Simulation summary

| Crystal | Space group | Case | Functional | Remark | Ω_rel for q = +1 with EF at the valence-band maximum [Å³] | Defect relaxation volume in charge state +1 at EF = E_CBM [Å³] |
|---|---|---|---|---|---|---|
| bixbyite In2O3 | Ia-3 | Ga on In's site next to interstitial O, in its lowest form at each charge | DD-r²SCAN | not checked against measurements | 1.1 | 6.8 |